Calculated properties

| crystal | space group | case | functional | remark | result |
|---|---|---|---|---|---|
| nickel disilicide | Fm-3m | freestanding [110]-oriented nanowire, 0.63 nm in diameter,, periodic Ni3Si6 cell of 9 atoms, current parallel to the wire, at 300 K | RPBE on rescaled r²SCAN geometries | not checked against measurements | ballistic conductance 4.85 G₀; ballistic conductance per cross-sectional area 1.18 ×10¹⁵ S/m²; ratio to the bulk's ballistic conductance per area 1.99; ratio to the bulk's conductivity (at the same constant relaxation time) 2.34 |
| Ag | Fm-3m | free-standing 0.55 nm diameter [110] nanowire, 4 atoms per repeat, 300 K, current along the wire | RPBE on rescaled r²SCAN geometries | not checked against measurements | ballistic conductance (Fermi level shifted by -0.2 eV) 3.00 G₀; ballistic conductance (Fermi level shifted by -0.1 eV) 3.00 G₀; ballistic conductance (Fermi level shifted by +0.1 eV) 3.00 G₀; ballistic conductance (Fermi level shifted by +0.2 eV) 3.04 G₀ |
| PtSi | Pnma | free-standing 0.44 nm diameter [001] nanowire, 6 atoms per repeat, as Pt3Si3, 300 K, current along the wire | PBEsol + non-self-consistent spin-orbit coupling on rescaled r²SCAN geometries | not checked against measurements; partly reconstructed from the ideal cut; gapped, so only thermal carriers conduct and the value is very unsure | ballistic conductance 0.0140 G₀; ballistic conductance per cross-sectional area 0.0072 ×10¹⁵ S/m²; ratio to the bulk's ballistic conductance per area 0.0185; ratio to the bulk's conductivity (at the same constant relaxation time) 0.0029 |
| WSi2 | I4/mmm | free-standing 0.58 nm diameter [110] nanowire, 9 atoms per repeat, as W3Si6, 300 K, current along the wire | PBEsol on rescaled r²SCAN geometries | not checked against measurements; partly reconstructed from the ideal cut | ballistic conductance 3.89 G₀; ballistic conductance per cross-sectional area 1.14 ×10¹⁵ S/m²; ratio to the bulk's ballistic conductance per area 8.26; ratio to the bulk's conductivity (at the same constant relaxation time) 6.35; share of the ballistic conductance in the majority spin channel 51 % |
| tungsten monocarbide | P-6m2 | freestanding [2-1-10]-oriented nanowire, 1.09 nm in diameter,, periodic W13C13 cell of 26 atoms, current parallel to the wire, at 300 K | PBEsol + non-self-consistent spin-orbit coupling on rescaled r²SCAN geometries | not checked against measurements; functionals differ widely on its moments; its moments gain little, and may vanish with more k-points; run without spin, though it may be magnetic | ballistic conductance 7.35 G₀; ballistic conductance per cross-sectional area 0.616 ×10¹⁵ S/m²; ratio to the bulk's ballistic conductance per area 2.06; ratio to the bulk's conductivity (at the same constant relaxation time) 1.79 |
| rhodium aluminide | Pm-3m | freestanding [100]-oriented nanowire, 1.16 nm in diameter,, periodic Al12Rh12 cell of 24 atoms, current parallel to the wire, at 300 K | r2SCAN meta-GGA | not checked against measurements | ballistic conductance 10.5 G₀; ballistic conductance per cross-sectional area 0.763 ×10¹⁵ S/m²; ratio to the bulk's ballistic conductance per area 1.63; ratio to the bulk's conductivity (at the same constant relaxation time) 1.25 |
| ruthenium monoaluminide | Pm-3m | freestanding [111]-oriented nanowire, 0.96 nm in diameter,, periodic Al14Ru14 cell of 28 atoms, current parallel to the wire, at 300 K | RPBE on rescaled r²SCAN geometries | not checked against measurements; functionals differ widely on its moments | ballistic conductance (Fermi level shifted by -0.2 eV) 5.70 G₀; ballistic conductance (Fermi level shifted by -0.1 eV) 5.94 G₀; ballistic conductance (Fermi level shifted by +0.1 eV) 5.21 G₀; ballistic conductance (Fermi level shifted by +0.2 eV) 4.27 G₀ |
| MoSi2 | I4/mmm | free-standing 0.77 nm diameter [001] nanowire, 27 atoms per repeat, as Mo9Si18, 300 K, current along the wire | PBEsol + non-self-consistent spin-orbit coupling on rescaled r²SCAN geometries | not checked against measurements | ballistic conductance 6.00 G₀; ballistic conductance per cross-sectional area 1.01 ×10¹⁵ S/m²; ratio to the bulk's ballistic conductance per area 7.21; ratio to the bulk's conductivity (at the same constant relaxation time) 5.23 |
| ruthenium monosilicide | Pm-3m | freestanding [100]-oriented nanowire, 0.57 nm in diameter,, periodic Ru3Si3 cell of 6 atoms, current parallel to the wire, at 300 K | PBEsol + non-self-consistent spin-orbit coupling on rescaled r²SCAN geometries | not checked against measurements | ballistic conductance (Fermi level shifted by -0.2 eV) 1.29 G₀; ballistic conductance (Fermi level shifted by -0.1 eV) 1.64 G₀; ballistic conductance (Fermi level shifted by +0.1 eV) 3.13 G₀; ballistic conductance (Fermi level shifted by +0.2 eV) 4.31 G₀ |
| Ir | Fm-3m | free-standing 0.92 nm diameter [111] nanowire, 31 atoms per repeat, 300 K, current along the wire | PBEsol on rescaled r²SCAN geometries | not checked against measurements; a lower magnetic state may have been missed; functionals differ widely on its moments | ballistic conductance (Fermi level shifted by -0.2 eV) 6.07 G₀; ballistic conductance (Fermi level shifted by -0.1 eV) 5.85 G₀; ballistic conductance (Fermi level shifted by +0.1 eV) 7.49 G₀; ballistic conductance (Fermi level shifted by +0.2 eV) 9.93 G₀ |
| niobium monophosphide | I41md | freestanding [110]-oriented nanowire, 0.78 nm in diameter,, periodic Nb7P7 cell of 14 atoms, current parallel to the wire, at 300 K | r2SCAN meta-GGA | not checked against measurements; magnetic here, unlike the bulk, perhaps spuriously | ballistic conductance 2.77 G₀; ballistic conductance per cross-sectional area 0.451 ×10¹⁵ S/m²; ratio to the bulk's ballistic conductance per area 6.82; ratio to the bulk's conductivity (at the same constant relaxation time) 5.39; share of the ballistic conductance in the majority spin channel 28 % |
| molybdenum monophosphide | P-6m2 | freestanding [2-1-10]-oriented nanowire, 0.83 nm in diameter,, periodic Mo6P6 cell of 12 atoms, current parallel to the wire, at 300 K | RPBE on rescaled r²SCAN geometries | not checked against measurements; functionals differ widely on its moments | ballistic conductance (Fermi level shifted by -0.2 eV) 4.69 G₀; ballistic conductance (Fermi level shifted by -0.1 eV) 4.47 G₀; ballistic conductance (Fermi level shifted by +0.1 eV) 3.88 G₀; ballistic conductance (Fermi level shifted by +0.2 eV) 4.36 G₀ |
| CuAl2 | I4/mcm | free-standing 0.48 nm diameter [001] nanowire, 6 atoms per repeat, as Al4Cu2, 300 K, current along the wire | r2SCAN meta-GGA | not checked against measurements | ballistic conductance (Fermi level shifted by -0.2 eV) 2.94 G₀; ballistic conductance (Fermi level shifted by -0.1 eV) 1.74 G₀; ballistic conductance (Fermi level shifted by +0.1 eV) 1.60 G₀; ballistic conductance (Fermi level shifted by +0.2 eV) 3.89 G₀ |
| molybdenum | Im-3m | freestanding [110]-oriented nanowire, 1.04 nm in diameter,, 24-atom repeat unit, axial transport at 300 K | PBEsol on rescaled r²SCAN geometries | not checked against measurements | ballistic conductance 7.81 G₀; ballistic conductance per cross-sectional area 0.729 ×10¹⁵ S/m²; ratio to the bulk's ballistic conductance per area 0.590; ratio to the bulk's conductivity (at the same constant relaxation time) 0.244; share of the ballistic conductance in the majority spin channel 49 % |
| aluminium | Fm-3m | freestanding [100]-oriented nanowire, 2.11 nm in diameter,, 88-atom repeat unit, axial transport at 300 K | RPBE on rescaled r²SCAN geometries | not checked against measurements; the k-mesh may miscount a channel | ballistic conductance 47.0 G₀; ballistic conductance per cross-sectional area 1.00 ×10¹⁵ S/m²; ratio to the bulk's ballistic conductance per area 0.657; ratio to the bulk's conductivity (at the same constant relaxation time) 0.523 |
| cobalt monosilicide | P213 | freestanding [111]-oriented nanowire, 0.98 nm in diameter,, periodic Co27Si27 cell of 54 atoms, current parallel to the wire, at 300 K | RPBE on rescaled r²SCAN geometries | not checked against measurements; partly reconstructed from the ideal cut; the k-mesh may miscount a channel | ballistic conductance (Fermi level shifted by -0.2 eV) 1.52 G₀; ballistic conductance (Fermi level shifted by -0.1 eV) 1.15 G₀; ballistic conductance (Fermi level shifted by +0.1 eV) 1.17 G₀; ballistic conductance (Fermi level shifted by +0.2 eV) 1.76 G₀ |